Simulation summary

According to HSE06 hybrid DFT, FeCo4Ni7 (P-1) has a total magnetic moment per atom of 1.4 Bohr magnetons per atom.
According to r2SCAN meta-GGA, the DyCu₂Si₂ (100) surface (I4/mmm) (3.9 Å slab) (remark: doubtful: the cell isn't fully relaxed) has a total magnetic moment per atom of 0.9 Bohr magnetons per atom.
According to HSE06 hybrid DFT, Rb₂SrSe₂O₈ (R3̄m) has a V/N of 17 Å³ per atom.
According to r2SCAN+SOC, a neutral V_Au center in AuAg₂In (P3̄m1) (36-atom cell, μi = μi(pure element)) has a defect formation enthalpy ΔHf of 0.9 eV.
According to r2SCAN meta-GGA, Al substituting for V in HfV2O6 (C2/m) (1 in 6) has a net μ_spin per cell of 4 μ_B and a highest spin magnetic moment among all atomic sites of 0.772 μ_B.
At the HSE06 hybrid DFT level, the Li₂MgZnN₂ (112̄0) surface (R3m) (8.7 Å slab) shows a theoretical min. direct gap of 1.950 eV.
According to DFT (PBEsol), the CaPdPtGe₂ (100) surface (I4̄m2) (4.3 Å slab) has a work function Φ of 4.0 eV.
According to AK13, a Sb_P center in chalcopyrite MgSiP₂ (substitution level 1/32) has a theoretical widest DOS gap near the Fermi level EF of 2.422 eV and a theoretical occupied-unoccupied gap of 2.422 eV. Experiment gives undoped MgSiP2 (chalcopyrite, I-42d) a band gap of 2.03 eV.
At the r2SCAN meta-GGA level, a Pd_Mn center in Mn₂AlB₂ MAB phase (substitution level 1/10) (remark: doubtful: it includes the strain energy of another functional's geometry) shows a substitution energy E_sub of 1.3 eV.
At the DFT (PBEsol) level, a neutral V_Mg center (site 1 of 2) in Mg₇TiH₁₆ (Fm3̄m) (24-atom simulation cell) (remark: doubtful) shows a spin polarisation in the vicinity of the Fermi level of 32.49 %.
At the HSE06 hybrid DFT level, Tl₄Cr₂F₂I₃Cl₃ (C2) (remark: doubtful: it includes the strain energy of another functional's geometry) shows a heat of formation of -1.4 eV/atom.
At the r2SCAN meta-GGA level, Ti₂CoPd (Cmmm) shows an incompressibility of 178 GPa.
At the HSE06 hybrid DFT level, WSi₇GeC₇ (Cm) (pair arrangement: intermediate) shows an electronic DOS in a window of about ±0.4 eV centered on the Fermi energy of 0.149 states/eV per atom.
At the HSE06 hybrid DFT level, a neutral Cs-on-K antisite in Cs2KInBr4 (P2/m) (32-atom cell, from the pure elements) (remark: doubtful: it includes the strain energy of another functional's geometry) shows a defect formation enthalpy ΔHf of 0.1 eV.
At the DFT (PBEsol) level, a Ta_Fe center in FeGa₃ (P4₂/mnm) (substitution level 1/8) (remark: doubtful: the moment doesn't fit the electron count, so bands are partly filled on this k-mesh) shows a net μ_spin per cell of 0.667 μ_B and a highest spin magnetic moment among all atomic sites of 0.307 μ_B.
According to r2SCAN+rVV10, a two-dimensional crystal of NiTa₂F₁₂ (P1̄) (1-layer) has an average nearest-neighbor distance ⟨dNN⟩ of 1.906 angstrom, a thickness t measured between outermost atomic centres of 7.409 angstrom, an a-axis length of 4.921 angstrom and a unit cell dimension b of 5.342 angstrom.
At the DFT-LDA level, a film, in (101̄0) orientation, of IrPt₂ (~12 Å thick ({211} of the parent cubic lattice), outermost Pt replaced by Ag) shows a work function Φ of 4.9 eV.
At the HSEsol level, the La₈Zn (110) surface (I4/mmm) (22.6 Å slab) (remark: doubtful: it includes the strain energy of another functional's geometry) shows an E_surf of 0.7 J/m².
According to HSE06 hybrid DFT, the Sn₅S₆ (110) surface (C2/m) (11.8 Å slab) (remark: doubtful: the cells may differ in a second way, such as a distortion that only some of them made, so their differences needn't come from the stated change) has a theoretical electronic band gap of 1.4 eV.
According to r2SCAN meta-GGA, an In_B center in CuBC₄N₄ (P4̄3m) (substitution level 1/4) has an a-axis length of 5.532 angstrom, an average bond length at the dopant site (4 nearest neighbors) of 2.133 angstrom and an atomic volume change ΔΩ/Ω0 of 8.423 %.
According to DFT (PBEsol), a Ni_Al center in LaGa₆Al (P4/mmm) (substitution level 1/4) (remark: doubtful) has a substitution energy E_sub of -1.3 eV.
According to DFT (PBEsol), a neutral Rb vacancy in RbKAuSb (P21/m) (32-atom cell) (remark: doubtful: the moment doesn't fit the electron count, so bands are partly filled on this k-mesh) has a net μ_spin per cell of 0.776 μ_B and a highest spin magnetic moment among all atomic sites of 0.058 μ_B.
At the DFT-LDA level, the (11-20) surface of Ni3InBi (P-6m2) (8.5 Å film) shows an electronic DOS in a window of about ±0.2 eV centered on the Fermi energy of 0.715 states/eV per atom.
According to optPBE-vdW, a Hg_Ga center (5-fold site) in La₂Pt₄Ga₃Si (C222) (substitution level 1/9) has an electronic DOS in a window of about ±0.4 eV centered on the Fermi energy of 0.511 states/eV per atom.
According to DFT-LDA, the (110) surface of Al2GeS (I-42d) (7.9 Å film) has an E_vac − E_VBM of 5.0 eV.
According to optPBE-vdW, KEuSiS₄ (P2₁/m) has an electronic DOS in a window of about ±0.4 eV centered on the Fermi energy of 1.124 states/eV per atom, a spin polarisation in the vicinity of the Fermi level of 87.53 % and a highest spin magnetic moment among all atomic sites of 6.310 μ_B.
At the rVV10 level, the CsCl-type USb (110) surface (10.4 Å slab) shows an E_surf of 1.0 J/m².
At the DFT-LDA level, HfZrTaSe6 (R3) shows an electronic DOS in a window of about ±0.2 eV centered on the Fermi energy of 0.414 states/eV per atom.
According to r2SCAN meta-GGA, the Co₂PdNi₃ (100) surface (C2/m) (8.2 Å slab) has an average nearest-neighbor distance ⟨dNN⟩ of 2.431 angstrom, a slab thickness between the outermost nuclei of 6.624 angstrom and a minimum nearest-neighbour distance of 2.399 angstrom.
According to HSE06 hybrid DFT, a Ca_Ti center in NiAs-type TiSe (P6₃/mmc) (substitution level 1/18) has a substitution energy E_sub of 0.1 eV.
According to mBEEF, NpNi2 (Fd-3m) has an electronic DOS in a window of about ±0.4 eV centered on the Fermi energy of 1.853 states/eV per atom, a spin polarisation in the vicinity of the Fermi level of 70.43 % and a highest spin magnetic moment among all atomic sites of 3.714 μ_B.
At the HSE12s level, the ScPdIn₂ (001) surface (Cmcm) (3.6 Å slab) shows a work function Φ of 3.8 eV.